With GGA-PBE, we obtain for NaTiAsCl(11-20) surface (space group R3m, #160) (slab thickness = 7.0 Å) (remark: doubtful: the gap is so narrow that the bands may be crossed or inverted) a computed smallest direct gap of 0.147 eV. With GGA-PBE, we obtain for a free-standing 2D crystal of ordered Sn0.5Ge0.5Sb2Te4 (space group C2/m, #12) (2-layer-thick film) a computed smallest direct gap of 0.402 eV. With PBE0@PBE, we obtain for the (010) surface plane of yttrium indium nitride (YIn2N3) (space group Immm, #71) (slab thickness = 9.6 Å) a computed smallest direct gap of 1.964 eV. Calculations on strontianite (SrCO3) (space group Pnma) with HSE06@PBE yield a computed smallest direct gap of 6.541 eV. Calculations on the (10-10) surface of wurtzite GaN (space group P63mc) (8.4 Å film) with HSE06@PBE yield a computed smallest direct gap of 2.693 eV. In the lab, bulk GaN (hexagonal, P63mc) shows a band gap of 3.4 eV. Calculations on the (100) surface of Cd3SeS2 (space group Imm2) (10.4 Å film) with HSE06@PBE yield a computed smallest direct gap of 2.289 eV. With GGA-PBEsol, we obtain for the (100) surface plane of cadmium zinc telluride (Cd2ZnTe3) (space group I-4m2, #119) (slab thickness = 9.0 Å) a computed smallest direct gap of 1.494 eV. With GGA-PBEsol, we obtain for the (100) surface plane of zirconium oxide (ZrO2) (space group P42/nmc, #137) (slab thickness = 3.6 Å) a computed smallest direct gap of 3.601 eV. In the lab, ZrO2 (tetragonal, P42/nmc) shows a smallest direct gap of 5.87 eV (film, nanostructure, 5 nm layers in Al2O3 nanolaminate, Al2O3 absorption subtracted, optical transmission and reflection).